Simulation summary

Crystal; Space group; Method; Result
K2GeH6; Fm-3m; r2SCAN; volume 13.5 Å³/atom
BiMnF8; Cmmm; r2SCAN+U; volume 13.3 Å³/atom
SCl4; P-1; r2SCAN+D4; "calculated density 2.01 g/cm^3; E_hull (compound itself excluded from the hull) 42 meV per atom"
LuPt2Zn; Fm-3m; r2SCAN; "calculated density 15.35 g/cm^3; cohesive energy 5.23 eV/atom; DOS at the Fermi level 0.45 per eV per atom"